First-principles data

Crystal  Symmetry  System  Functional  Result  lab value
trigonal Ti₂TaS₅Se  #156  pressure: 3 GPa  r2SCAN+D3(BJ)  cell parameter a 3.372 Å; lattice parameter c 16.79 Å; mass per unit volume 5.184 g cm⁻³; average nearest-neighbor distance 2.431 Å; minimum first-shell distance around Ti 2.398 Å; maximum distance from Ti to its first-shell neighbors 2.408 Å  -
orthorhombic C₂N₂  #61  pressure: 3 GPa  HSE06+D3  cell parameter a 5.648 Å; b lattice parameter 6.705 Å; lattice parameter c 5.813 Å; mass per unit volume 1.570 g cm⁻³; average nearest-neighbor distance 1.151 Å; minimum first-shell distance around C 1.151 Å  -
ilmenite-type ZnTiO₃  -  -  DFT-r2SCAN  cell parameter a 5.071 Å; lattice parameter c 13.87 Å; mass per unit volume 5.199 g cm⁻³; average nearest-neighbor distance 1.900 Å; minimum first-shell distance around Ti 1.871 Å; maximum distance from Ti to its first-shell neighbors 2.086 Å  a = 5.077, c = 13.92 Å (ecandrewsite (ilmenite type), powder), density 5.12 g/cm³ (298 K)
rhombohedral MgZn₄S₄Se  #160  biaxial ε∥ = +3%, (0001) plane  DFT-r2SCAN  cell parameter a 4.002 Å; lattice parameter c 46.85 Å; mass per unit volume 3.780 g cm⁻³; average nearest-neighbor distance 2.377 Å; minimum first-shell distance around Zn 2.342 Å; maximum distance from Zn to its first-shell neighbors 2.456 Å  -
1T-SnSe₂  -  -  r2SCAN+D3(BJ)  cell parameter a 3.826 Å; lattice parameter c 6.222 Å; mass per unit volume 5.824 g cm⁻³; average nearest-neighbor distance 2.713 Å; closest interatomic contact involving tin 2.713 Å  a = 3.811 Å (CdI2 type (C6)), density 6.01 g/cm³ (trigonal)
InGaSSe  P3m1  -1.5% biaxial strain in the (0001) plane  r2SCAN+D3(BJ)  cell parameter a 3.742 Å; lattice parameter c 8.211 Å; mass per unit volume 4.929 g cm⁻³; average nearest-neighbor distance 2.483 Å; minimum first-shell distance around Se 2.585 Å; maximum distance from Se to its first-shell neighbors 2.585 Å  -
zinc-blende CdO  -  -  DFT-r2SCAN  cell parameter a 5.094 Å; mass per unit volume 6.452 g cm⁻³; average nearest-neighbor distance 2.206 Å; closest interatomic contact involving cadmium 2.206 Å  CdO (cubic, Fm-3m): density 8150 kg/m³ (298 K)
tetragonal CaRhAl₅  #123  -  DFT-PBEsol  cell parameter a 4.265 Å; lattice parameter c 6.881 Å; mass per unit volume 3.688 g cm⁻³; average nearest-neighbor distance 2.655 Å  -